{"formula": "MoW4Nb3", "sg": "P4mm, tetragonal", "case": "(110) surface, slab thickness = 6.7 Å", "xc": "HSEsol", "work function Φ [eV]": 4.80}
{"formula": "WZr2Ge2", "sg": "P4/mbm, tetragonal", "xc": "PET-OMAD-S (machine-learned potential)", "heat of formation [eV atom⁻¹]": -0.66}
{"formula": "Ga4InAlTe3S3", "sg": "Cm, monoclinic", "xc": "HSE12s", "remark": "doubtful: it includes the strain energy of another functional's geometry", "mixing enthalpy with respect to Cm In2Ga4Te3S3 and Cm Al2Ga4Te3S3 [meV atom⁻¹]": -12.87}
{"formula": "CuAsF5", "sg": "C2/c, monoclinic", "case": "isolated sheet, 2 layers thick", "xc": "HSE06+D3", "remark": "not the ground state", "CBM depth below vacuum [eV]": 5.77}